Simulation summary

MACE-MPA-0 (machine-learned potential) gives hexagonal SrTaB4 (P6/mmm) a formation energy of -0.37 eV per atom.

HSE06 hybrid DFT predicts that γ-Ca2SiO4 (Pnma) has a calculated band gap of 5.90 eV.

HLE17 predicts that NpB6 (P4/mmm) has a net magnetic moment of 0.00 μB per atom.

TPSS gives hexagonal Ta2IrAl3 (P63/mmc) (16 GPa) a density of states within about 0.4 eV of the Fermi level of 0.487 states/eV per atom.